| formula | case | method | remark | reaction energy ΔEr (EFS − EIS) [eV] |
|---|---|---|---|---|
| near-interface N dangling bond back-bonded to two Si and one Al for Si3N4 on polar Al0.25Ga0.75N faces | 1.2 Å into the amorphous Si3N4 from interface 1, the metal face, (0001), of Al0.25Ga0.75N against Si3N4, total charge 0, reaction: N-H + H′2 → N-H′ + HH′ | r2SCAN+rVV10 | one path at one site in one model; an end point may not be fully relaxed; the path dips below its end; not checked against measurements | 0.00 |
| near-interfacial V_O in model 2 of an amorphous SiO2/InGaZnO4 bilayer, both layers amorphous | 2.1 Å into the amorphous InGaZnO4 from interface 2, total charge +1, reaction: H in the O vacancy → the vacancy + H on a nearby anion | HSE | one path at one site in one model; an end point may not be fully relaxed; may include a change elsewhere in the stack; the path dips below its start; the reactants have a lower arrangement; the end differs between HSE06 and r2SCAN; not checked against measurements | -0.71 |
| a Si dangling bond (backed by three Si) near the interface of SiO2 on Si(001) | 0.7 Å into the Si from interface 2, total charge 0, reaction: Si• + H2 → Si-H + H | r2SCAN+rVV10 | one path at one site in one model; the released atom ends up bonded, not free; an end point may not be fully relaxed; the same calculation in HSE06 missed its lab check | 0.11 |
| regular O atom near the a-Al2O3/a-InGaZn4O7 interface | 1.0 Å into the amorphous InGaZn4O7 from interface 1, total charge +1, reaction: among the atoms of O-H, a step that breaks Zn-O and O-H and forms In-O and O-H | r²SCAN | one path at one site in one model; not checked against measurements | 0.61 |
| N vacancy in the near-interface region of Si3N4 on polar-face GaN | 5.3 Å into the amorphous Si3N4 from interface 2, the N face, (000-1), of GaN against Si3N4, total charge +2, reaction: H in the N vacancy → the vacancy + H on a nearby anion | HSE | one path at one site in one model; not checked against measurements | 0.37 |
| regular C-C bond near the interface of SiO2 with the (0001) and (000-1) faces of 4H-SiC (model 4) | 1.1 Å into the 4H-SiC from interface 1, the Si face, (0001), of 4H-SiC against SiO2, total charge +1, reaction: among the atoms of C-H-C, a step that breaks C-H and forms C-C and O-H | r²SCAN | one path at one site in one model; the products have a lower arrangement; not checked against measurements | 0.25 |
| near-interface Ge dangling bond (back bonds: 2 Ge, 1 O) in Al2O3 on Ge(001) | 0.3 Å into the Ge from interface 2, the lower (001) face of Ge against Al2O3, total charge +1, reaction: Ge-H → bare Ge + H in a nearby bond | HSE | one path at one site in one model; a carrier stays in the bands, so the reacting atoms have another charge; not checked against measurements | 1.46 |
| regular In–O bond near the interface between amorphous InGaZnO4 and amorphous Al2O3 on top of it | 3.3 Å into the amorphous InGaZnO4 from interface 2, total charge 0, reaction: In-O + HF → In-F + H-O | r2SCAN+rVV10 | one path at one site in one model; the start was held apart, and is no minimum; the start is hardly a minimum; the path dips below its start; not checked against measurements | -0.75 |
| V_O near the m-HfO2(001)/a-SiO2 interface | 0.2 Å into the monoclinic HfO2 from interface 1, total charge +2, reaction: H in the O vacancy + H on a nearby anion → the vacancy + H2 | HSE | one path at one site in one model; the bonds that change differ from those named; may include a change elsewhere in the stack; not checked against measurements | -1.66 |
| a Si dangling bond (backed by one Ge, one O and one Si) near the interface of HfO2/SiO2 on Si0.75Ge0.25(001) strained to Si | 0.6 Å into the Si0.75Ge0.25 from interface 1, the upper (001) face of Si0.75Ge0.25 against SiO2, total charge 0, reaction: Si• + H2S → Si-SH + H | r2SCAN+rVV10 | one path at one site in one model; the released atom ends up bonded, not free; not checked against measurements | 0.00 |
| near-interface Si dangling bond (back bonds: 2 N, 1 O) in Si4O5N2 on Si(001) | 4.1 Å into the amorphous Si4O5N2 from interface 1, total charge 0, reaction: Si-H + H2O → Si-OH + H2 | RPBE | one path at one site in one model; an end point may not be fully relaxed; not checked against measurements | -2.10 |
| near-interface oxygen vacancy in a-HfO2/a-InGaZn4O7 | 2.9 Å into the amorphous InGaZn4O7 from interface 2, total charge +1, reaction: H in the O vacancy → the vacancy + H on a nearby anion | r²SCAN | one path at one site in one model; an end point may not be fully relaxed; may include a change elsewhere in the stack; not checked against measurements | 0.28 |
| near-interface Si dangling bond (back bonds: 2 Si, 1 O) in Al2O3 on Si(001) | 0.6 Å into the Si from interface 1, the upper (001) face of Si against Al2O3, total charge 0, reaction: Si• + HCl → Si-Cl + H | LC-ωPBE | one path at one site in one model; the released atom ends up bonded, not free; the products have a lower arrangement; not checked against measurements | -0.79 |
| near-interface arsenic dangling bond (backed by two gallium atoms and one aluminum atom) in a stack of Al2O3 on arsenic-terminated GaAs(001) | 1.0 Å into the GaAs from interface 2, the lower As-terminated (001) face of GaAs against Al2O3, total charge 0, reaction: among the atoms of As• + HF, a step that breaks As-H and Al-F and forms As-H and Al-F | r2SCAN+rVV10 | one path at one site in one model; an end point may not be fully relaxed; not checked against measurements | 1.13 |
| a regular As-As bond near the interface of Al2O3 on As-terminated In0.5Ga0.5As(001) | 1.2 Å into the In0.5Ga0.5As from interface 1, the upper As-terminated (001) face of In0.5Ga0.5As against Al2O3, total charge 0, reaction: among the atoms of As-As + H2, a step that breaks As-As and H-H and forms As-H and As-H | HISS | one path at one site in one model; not checked against measurements | 0.32 |
| regular Hf–O bond near the interface between amorphous InGa3Zn2O8 and amorphous HfO2 on top of it | 1.6 Å into the amorphous HfO2 from interface 2, total charge 0, reaction: Hf-O + HF → Hf-F + H-O | HSE | one path at one site in one model; the start was held apart, and is no minimum; not checked against measurements | -1.14 |